DFT results

- Cu2InAlO4 (P2/m), -2.4% biaxial strain in the (001) plane, other dimensions held: LDA computed energy gap 1.05 eV
- scandium tantalum oxide (ScTaO4) (Cmmm), -1% biaxial strain in the (100) plane: GGA-PBEsol computed energy gap 2.51 eV
- GeSi2O6 (C2), +1.5% uniaxial strain along [001]: GGA-PBEsol computed energy gap 4.51 eV
- Cd3SeTe2 (P3m1), +1% uniaxial strain along [1-100], other dimensions held: PBE0@PBE computed energy gap 1.57 eV